Computed values

Experimentally, TiO2 (phase not stated) has a formation enthalpy of -944 kJ/mol, or -3.261 eV/atom (298 K). According to DFT-LDA, alpha-PbO2-type titanium dioxide has an enthalpy of formation of -3.46 eV atom⁻¹. According to MEAM (force field), Co3 Mn1 (P-6m2, no. 187) has a bulk modulus B0 of 184 GPa.